Compound & Space group & System & Theory & Remark & Result \\
\hline
niobium monoxide & - & (110) thin film, approximately 8 Å thick, with W on the outermost Nb sites & PBEsol & - & density of states within about 0.2 eV of the Fermi energy 0.494 states/eV per atom \\
CsKSnCl$_6$ & F$\bar{4}$3m & (110) face, 14.9-Å-thick slab & WC & - & valence band maximum below the vacuum level 7.23 eV \\
ZrPtSi$_2$ & Pmc2$_1$ & - & PBE & - & computed E$_{gap}$ 0.00 eV \\
NiCuAl$_2$ & P4/mmm & (110) face, 8.3-Å-thick slab & PBEsol & - & density of states within about 0.2 eV of the Fermi energy 0.375 states/eV per atom \\
In$_5$PAsSb$_3$ & R3m & (11$\bar{2}$0) face, 4.5-Å-thick slab & PBEsol & - & valence band maximum below the vacuum level 4.98 eV \\
Zr$_3$SeS$_5$ & - & 2D form & GLLB-SC & - & computed E$_{gap}$ 2.04 eV \\
Zr$_3$TiN$_4$ & Pm$\bar{3}$m & Mo atom occupying a Ti lattice site (Mo$_{Ti}$), 1/4 substitution & PBE & - & density of states within about 0.4 eV of the Fermi energy 0.403 states/eV per atom \\
SnGe & Pmma & (100) face, H-passivated thin film, t = 6.5 Å & PBEsol & - & valence band maximum below the vacuum level 4.56 eV \\
CdZnIn4O8 & I-4m2 & Cl substituting for O (next to 3 In and 1 Zn), 1 in 16 & r²SCAN & - & lattice parameter along the a axis 6.518 angstrom; length of lattice vector c 9.230 angstrom; doped-site bond distance d$_{avg}$, averaged over the 4 nearest neighbours 2.610 angstrom; per-atom volume change ΔV/V$_0$ 4.348 % \\
TaNb$_2$CN$_2$ & Immm & - & PBE & - & density of states within about 0.4 eV of the Fermi energy 0.435 states/eV per atom \\
delafossite PdCoO$_2$ & - & (11$\bar{2}$0) face, 8.4-Å-thick slab & r²SCAN & - & density of states within about 0.2 eV of the Fermi energy 0.276 states/eV per atom \\
TaNb$_3$C$_4$ & R$\bar{3}$m & - & PET-OMat-S (machine-learned potential) & - & atomic volume 11.4 Å^3/atom \\
Cd3SSeTe & Cm, monoclinic & (010) surface, 8.7 Å film & HSE06@PBE & - & computed E$_{gap}$ 2.29 eV \\
HfZr$_7$N$_8$ & C2/m & neutral H at an interstitial site (H$_{i}$), 32-atom supercell & r²SCAN & - & density of states within about 0.4 eV of the Fermi energy 0.314 states/eV per atom \\
PdNi & R$\bar{3}$m & (10$\bar{1}$0) face, 3.8-Å-thick slab & PW91 & doubtful: it includes the strain energy of another functional's geometry & E$_{surf}$ 1.82 J m⁻² \\
CuO & P42/mmc & (101) surface, 7.5 Å film & PET-OMat-S (machine-learned potential) & - & E$_{surf}$ 0.67 J m⁻² \\